crystal & symmetry & case & theory & O K-edge first inflection point (half core hole) [eV] & O K-edge first peak position (half core hole) [eV] & first-peak cross-section in the oxygen K-edge XAS calculated with a half core hole (HCH) [Mb] & half-core-hole (HCH) energy of the oxygen K-edge absorption maximum [eV] \\
\hline
Rb2Zn2O3 & C2/m & element: O, hole: half & r2SCAN, with half a hole & 531.9 & 536.0 & 1.325 & 536.0 \\